PbS, film with its surfaces parallel to the (001) planes, ~15 Å thick, outermost Pb replaced by Cd; HSE06; ionization potential: 4.96 eV
(112̄0) rhombohedral ordered Sn₀.₂₅Si₀.₂₅Ge₀.₅ surface [R3m, no. 160], slab thickness 6.3 Å, H-passivated; PBE; ionization potential: 4.74 eV